According to LC-ωPBE-D3(BJ)/SMD//B3LYP-D4 with no outer waters, [Cu(H2O)4]⁺(aq) + C10H8N2(aq) ⇌ [Cu(C10H8N2)(H2O)2]⁺(aq) + 2 H2O (ligand, in any protonation state: 2,2′-bipyridine) (remark: the same calculation in ωB97M-V/SMD missed its lab check; the method's mean absolute error on like measurements is 10.4 log units) has a log K for binding at 25 °C of 13.1.
According to LC-ωPBE-D3(BJ)/SMD//B3LYP-D4 with no outer waters, the conversion of [Hg(C3H4N2)(H2O)5]²⁺ to [Hg(C3H4N2)2(H2O)2]²⁺ in water with uptake of one C3H4N2 and loss of 3 H2O (ligand, in any protonation state: pyrazole) (remark: the same calculation in ωB97M-V/SMD missed its lab check; the method's mean absolute error on like measurements is 10.4 log units) has a log K for binding at 25 °C of 11.0.
At the PBE0-D3(BJ)/SMD//B3LYP-D4 with no outer waters level, the aqueous equilibrium [Pd(C2O4)(H2O)2] + C2O4²⁻ ⇌ [Pd(C2O4)2]²⁻ + 2 H2O (ligand, in any protonation state: oxalate) (remark: the same calculation in ωB97M-V/SMD missed its lab check; the method's mean absolute error on like measurements is 10.0 log units) shows a log K for binding at 25 °C of 16.5.
According to ωB97M-V/SMD//B3LYP-D4 with no outer waters, the aqueous-phase ligand exchange [Cr(NO3)(H2O)5]²⁺ + NO3⁻ → [Cr(NO3)2(H2O)4]⁺ + H2O (ligand, in any protonation state: nitrate) (remark: this method missed its lab check; the method's mean absolute error on like measurements is 9.3 log units) has a log K for binding at 25 °C of 3.3 and a ΔG° of reaction at 25 °C of -19.1 kJ/mol.
At the PBE0-D3(BJ)/SMD//B3LYP-D4 with 12 explicit outer waters level, the formation of [Pt(C2O4)2]²⁻ from [Pt(C2O4)(H2O)2] and C2O4²⁻ with release of 2 H2O in aqueous solution (ligand, in any protonation state: oxalate) (remark: the same calculation in ωB97M-V/SMD missed its lab check; the method's mean absolute error on like measurements is 3.3 log units) shows a log K for binding at 25 °C of 4.7.
At the PBE0-D3(BJ)/SMD//B3LYP-D4 with 12 explicit outer waters level, the complexation reaction [Cu(H2O)4]⁺ + C7H3NO4²⁻ → [Cu(C7H3NO4)(H2O)2]⁻ + 2 H2O in water (ligand, in any protonation state: dipicolinate) (remark: the same calculation in ωB97M-V/SMD missed its lab check; the method's mean absolute error on like measurements is 3.3 log units; a structure keeps a stray imaginary mode) shows a log K for binding at 25 °C of 9.9.
According to r²SCAN-D4/SMD//B3LYP-D4 with no outer waters, the aqueous-phase ligand exchange [Ba(H2O)9]²⁺ + C2H3O2⁻ → [Ba(C2H3O2)(H2O)8]⁺ + H2O (ligand, in any protonation state: acetate) (remark: the same calculation in ωB97M-V/SMD missed its lab check; the method's mean absolute error on like measurements is 10.1 log units) has a log K for binding at 25 °C of 3.7.
At the ωB97M-V/C-PCM//B3LYP-D4 with no outer waters level, the reaction of [Rh(H2O)6]³⁺ with NH2OH in water to yield [Rh(NH2OH)(H2O)5]³⁺ and H2O (ligand, in any protonation state: hydroxylamine) (remark: the same calculation in ωB97M-V/SMD missed its lab check) shows a log K for binding at 25 °C of 13.7.
At the r²SCAN-D4/SMD//B3LYP-D4 with 12 explicit outer waters level, the aqueous equilibrium [Au(C2H3N3)(H2O)]⁺ + C2H3N3 ⇌ [Au(C2H3N3)2]⁺ + H2O (ligand, in any protonation state: 1,2,4-triazole) (remark: the same calculation in ωB97M-V/SMD missed its lab check; the method's mean absolute error on like measurements is 2.9 log units) shows a log K for binding at 25 °C of 6.7.
At the ωB97M-V/SMD//B3LYP-D4 with no outer waters level, the equilibrium [Cr(SO4)(H2O)5]⁺ + SO4²⁻ ⇌ [Cr(SO4)2(H2O)4]⁻ + H2O in aqueous solution (ligand, in any protonation state: sulfate) (remark: this method missed its lab check; the method's mean absolute error on like measurements is 9.3 log units) shows a log K for binding at 25 °C of 14.2 and a ΔG° of reaction at 25 °C of -81.2 kJ/mol.
At the ωB97M-V/C-PCM//B3LYP-D4 with no outer waters level, the aqueous equilibrium [Y(H3SiO4)(H2O)7]²⁺ + H3SiO4⁻ ⇌ [Y(H3SiO4)2(H2O)6]⁺ + H2O (ligand, in any protonation state: silicate) (remark: the same calculation in ωB97M-V/SMD missed its lab check) shows a log K for binding at 25 °C of 15.4.
At the DLPNO-CCSD(T)/CBS//B3LYP-D4 plus ωB97M-V/SMD solvation with no outer waters level, ligand exchange in water (C2H7NO + [Rh(H2O)6]³⁺ ⇌ [Rh(C2H7NO)(H2O)4]³⁺ + 2 H2O) (ligand, in any protonation state: ethanolamine) (remark: the same calculation in ωB97M-V/SMD missed its lab check; the method's mean absolute error on like measurements is 9.5 log units; a structure keeps a stray imaginary mode) shows a log K for binding at 25 °C of 20.7.
According to PBE0-D3(BJ)/SMD//B3LYP-D4 with no outer waters, the aqueous equilibrium [Rh(H2O)6]³⁺ + C5H7O2⁻ ⇌ [Rh(C5H7O2)(H2O)4]²⁺ + 2 H2O (ligand, in any protonation state: acetylacetonate) (remark: the same calculation in ωB97M-V/SMD missed its lab check; the method's mean absolute error on like measurements is 10.0 log units) has a log K for binding at 25 °C of 30.8.
According to PBE0-D3(BJ)/SMD//B3LYP-D4 with no outer waters, the equilibrium [Sc(SO4)(H2O)5]⁺ + SO4²⁻ ⇌ [Sc(SO4)2(H2O)4]⁻ + H2O in aqueous solution (ligand, in any protonation state: sulfate) (remark: the same calculation in ωB97M-V/SMD missed its lab check; the method's mean absolute error on like measurements is 10.0 log units) has a log K for binding at 25 °C of 12.6.
At the r²SCAN-D4/SMD//B3LYP-D4 with 12 explicit outer waters level, the formation of [Sn(C3H2O4)2]²⁻ from [Sn(C3H2O4)(H2O)2] and C3H2O4²⁻ with release of 2 H2O in aqueous solution (ligand, in any protonation state: malonate) (remark: the same calculation in ωB97M-V/SMD missed its lab check; the method's mean absolute error on like measurements is 2.9 log units) shows a log K for binding at 25 °C of 2.5.
At the PBE0-D3(BJ)/SMD//B3LYP-D4 with 12 explicit outer waters level, the aqueous equilibrium [Fe(NH2OH)(H2O)5]²⁺ + NH2OH ⇌ [Fe(NH2OH)2(H2O)4]²⁺ + H2O (ligand, in any protonation state: hydroxylamine) (remark: the same calculation in ωB97M-V/SMD missed its lab check; the method's mean absolute error on like measurements is 3.3 log units) shows a log K for binding at 25 °C of 2.2.
At the r²SCAN-D4/SMD//B3LYP-D4 with 12 explicit outer waters level, the aqueous equilibrium [Pb(H3SiO4)(H2O)3]⁺ + H3SiO4⁻ ⇌ [Pb(H3SiO4)2(H2O)2] + H2O (ligand, in any protonation state: silicate) (remark: the same calculation in ωB97M-V/SMD missed its lab check; the method's mean absolute error on like measurements is 2.9 log units) shows a log K for binding at 25 °C of 3.9.
At the LC-ωPBE-D3(BJ)/SMD//B3LYP-D4 with no outer waters level, the aqueous equilibrium [Fe(C3H4N2)(H2O)5]²⁺ + C3H4N2 ⇌ [Fe(C3H4N2)2(H2O)4]²⁺ + H2O (ligand, in any protonation state: imidazole) (remark: the same calculation in ωB97M-V/SMD missed its lab check; the method's mean absolute error on like measurements is 10.4 log units) shows a log K for binding at 25 °C of 3.6.
At the ωB97M-V/C-PCM//B3LYP-D4 with no outer waters level, the aqueous equilibrium [Ce(H2O)8]³⁺ + C8H4O4²⁻ ⇌ [Ce(C8H4O4)(H2O)8]⁺ (ligand, in any protonation state: phthalate) (remark: the same calculation in ωB97M-V/SMD missed its lab check) shows a log K for binding at 25 °C of 25.5.
According to PBE0-D3(BJ)/SMD//B3LYP-D4 with no outer waters, the aqueous equilibrium [Au(NO3)(H2O)3]²⁺ + NO3⁻ ⇌ [Au(NO3)2(H2O)2]⁺ + H2O (ligand, in any protonation state: nitrate) (remark: the same calculation in ωB97M-V/SMD missed its lab check; the method's mean absolute error on like measurements is 10.0 log units) has a log K for binding at 25 °C of 9.6.
According to ωB97M-V/SMD//B3LYP-D4 with 12 explicit outer waters, the reaction of [Ir(H2O)6]³⁺ with C2H3N3 in water to yield [Ir(C2H3N3)(H2O)5]³⁺ and H2O (ligand, in any protonation state: 1,2,4-triazole) (remark: this method missed its lab check; the method's mean absolute error on like measurements is 2.5 log units) has a log K for binding at 25 °C of 11.2 and a ΔG° of reaction at 25 °C of -63.9 kJ/mol.